When half-Heusler NiTiGe (F-43m, #216) is calculated with SevenNet-0 (machine-learned potential), the mean atomic volume is 15 A^3/atom. We ran DFT-HSE06 on neutral V_{Nb} in hexagonal FeNbB4 (P6/mmm, #191) (24-atom cell, from the pure elements) (remark: doubtful: it includes the strain energy of another functional's geometry) and found that its formation energy is 3.8 eV.